Simulation summary

According to PBEsol, Co2MnAl (space group P4/mmm) has a V/N of 11 Å^3/atom.